[r2SCAN+rVV10] orthorhombic SrGa2Te4 (010) grown on InSe (0001) (P63/mmc): work of separation = 0.254 J m⁻², d_min (film–substrate) = 3.33 angstrom, interfacial dipole = -0.128 eV
[r2SCAN+rVV10] tetragonal ZnCN2 (100) grown on tetragonal Si3Ge (210) [diamond structure (310)]: work of separation = 1.47 J m⁻², d_min (film–substrate) = 1.83 angstrom, interfacial dipole = -0.200 eV